DFT results

At the r2SCAN+rVV10 level, BeGaAsTe (space group R3m) shows a ΔE_f of -0.44 eV/atom.

According to r2SCAN+D4, trigonal TmYO2Cl2 (space group P3m1) has a ΔE_f of -3.53 eV/atom.

According to r2SCAN+rVV10, cubic In2GeCl6 (space group Fm-3m) has a shear modulus G of 12 GPa and a Young's modulus of 30 GPa.

According to DFT-r2SCAN, orthorhombic NaDyF4 (space group Pnma) has a volumetric mass density of 6.01 g/cc and a formation energy ΔE_cp relative to the most competing phases of 6 meV/atom.

At the r2SCAN+U level, cubic Sm2Mn2O7 (space group Fd-3m) shows a volumetric mass density of 6.80 g/cc and a formation energy ΔE_cp relative to the most competing phases of -8 meV/atom.

According to Boltzmann equation in PET-MAD, on a structure that the potential relaxed and DFT didn't, monoclinic LaMoN3 (space group C2/c) (temperature: 300) has a coherence (tunnelling) conductivity normalised to total κ_L at 300 K (BTE, MLIP force constants) of 10.56 %, a fraction of the scattering of heat-carrying phonons arising from four-phonon (4ph) processes at 300 K in a Boltzmann transport calculation with a machine learning interatomic potential (MLIP) of 7.0 %, a thermal-conductivity-weighted median phonon mean free path at 300 K from the BTE with a machine-learning interatomic potential of 9.4 nm, a lattice thermal conductivity κ_a at 300 K (Boltzmann transport, ML potential) of 2.26 W/(m K), a bb component of the lattice thermal conductivity tensor at 300 K (BTE with MLIP force constants) of 2.49 W/(m K) and a κ_L along c at 300 K (MLIP-BTE) of 3.69 W/(m K).

At the r2SCAN+U level, orthorhombic CaSmFeO4 (space group Aem2) (remark: 4f levels left out) shows a calculated direct band gap of 2.54 eV.

According to r2SCAN+rVV10, the (001) surface plane of orthorhombic WTe5 (space group Cmcm) has an E_surf of 0.14 J m⁻².

According to r2SCAN+rVV10, monoclinic BiHfSbO4S (space group P2_1/c) has a V/N of 15.1 Å³/atom.

At the DFT-PBEsol level, rhombohedral Zr5ReOs4 (space group R-3m) shows a net magnetization of 0.00 μB/atom.

According to PBE0, monoclinic BaSiO2(CN2) (space group Cm) has an ε(0) of 6.7.

At the DFT-r2SCAN level, the (001) surface plane of monoclinic Bi4Sc2In6Ga4O21 (space group Cm) shows an E_surf of 0.56 J m⁻².